{"formula": "trigonal Zr₄S₂Se₅Te", "sg": "P3m1", "case": "oxygen on the sulfur site (site 1 of 2), 1/6 substitution", "xc": "r²SCAN+D3(BJ)", "remark": "doubtful", "N(E) within ~0.4 eV of EF [states/eV per atom]": 0.167}
{"formula": "Co2PtTe4", "sg": "Fd-3m", "xc": "DFT-r2SCAN", "unit-cell edge length a [Å]": 10.74}
{"formula": "monoclinic In₃ScY₂Se₆", "sg": "C2/m", "case": "(010) facet, t_film = 18.0 Å", "xc": "DFT-r2SCAN", "ionization energy [eV]": 3.80}
{"formula": "rhombohedral Ga₄Au₃AgO₈", "sg": "R3̄m", "xc": "DFT-r2SCAN", "heat of formation [eV per atom]": -1.37}
{"formula": "tetragonal ZnRh₅Fe₄", "sg": "P4/mmm", "xc": "DFT-PBEsol", "magnetic moment [μB/atom]": 1.72}
{"formula": "NaHgSe", "sg": "C2/m", "xc": "PET-OMat-S (machine-learned potential)", "mean atomic volume [A^3/atom]": 31.3}
{"formula": "tetragonal ZrGe₅N₈", "sg": "I4̄", "case": "neutral nitrogen vacancy (next to 3 Ge), vs. pure elements, 28 atoms/cell", "xc": "PET-OMat-S (machine-learned potential)", "E_f [eV]": 2.00}
{"formula": "monoclinic ZrTeSe", "sg": "Cm", "xc": "DFT-HSE06", "N(E) within ~0.4 eV of EF [states/eV per atom]": 0.229, "enthalpy of mixing ΔH_mix from the C2/m end members ZrTe₂ and ZrSe₂ [meV per atom]": 30.99}
{"formula": "trigonal Ga₂AgAu₂Sc", "sg": "P3̄m1", "xc": "SOGGA", "calculated bandgap [eV]": 0.00}
{"formula": "orthorhombic Al₂Ru₃B₂", "sg": "Cmmm", "case": "(100) facet, t_film = 4.5 Å", "xc": "DFT-r2SCAN", "electron work function [eV]": 4.49}
{"formula": "rhombohedral Pd₄W", "sg": "R3̄m", "case": "(101̄1) facet, t_film = 9.5 Å", "xc": "EAM (force field)", "surface formation energy [J/m^2]": 1.84}
{"formula": "LaCN2F", "sg": "P21/m", "case": "(110) surface, 12.6 Å film", "xc": "DFT-HSE06", "surface formation energy [J/m^2]": 0.48}